DFT results

La2NBi (P4/nmm), (100) facet, slab thickness = 11.9 Å by r2SCAN+SOC (remark: doubtful: it includes the strain energy of another functional's geometry) -> surface energy 0.88 J/m²
TaCo2B4 (Immm) by HISS -> theoretical band gap 0.00 eV
MgTa3Fe8 (P3m1), neutral iron vacancy defect (v_Fe) (site 4 of 4), 36-atom simulation cell, with respect to the elemental phases by PBEsol (remark: doubtful: the cells may be in different spin or electronic states, so their differences needn't come from the stated change) -> formation energy 2.00 eV
Cs2PdI2Cl4 (I4/mmm), neutral iodine antisite on the chlorine site (I_Cl), 36-atom simulation cell, with respect to the elemental phases by HSE06 (remark: doubtful: it includes the strain energy of another functional's geometry) -> formation energy 0.79 eV
Pt2Te (P63/mmc), (0001) facet, slab thickness = 13.0 Å by r2SCAN -> work function 4.94 eV
TiV2Ir (Ama2) by vdW-DF-C09 (remark: doubtful: it includes the strain energy of another functional's geometry) -> formation energy -0.54 eV per atom
FeCo2Pt (P4mm) by HSE06 -> density of states within about 0.2 eV of the Fermi level 0.435 states/eV per atom, spin polarisation near the Fermi level -54.50 %, largest spin moment on one atom 3.338 μB
TeSO4 (Ima2), (100) surface, 9.9 Å film by PBEsol -> electron affinity 4.51 eV
HfTiSi (P-62m) by HSE06 -> theoretical band gap 0.00 eV
Y3VPd12 (P4/mmm), neutral Y-on-Pd antisite (site 2 of 5), 32-atom cell by r2SCAN -> mean outward shift of the defect site's first shell of neighbours 0.069 Å, largest shift of a host atom 0.119 Å
ordered Hf0.8Zr0.2Se2 (C2/m), isolated sheet, 2 layers thick by LDA -> electron affinity 5.38 eV
Ba2Sr2Se3Te (I4/mmm) by LDA (remark: doubtful: it includes the strain energy of another functional's geometry) -> energy of mixing from Ba4Se3Te and Sr4Se3Te in the I4/mmm structure 39.97 meV/atom